* CaBiSe2F in P4/nmm: r2SCAN+rVV10 Ca–F nearest-neighbor distance 2.38 Å, Bi–Se nearest-neighbor distance 2.63 Å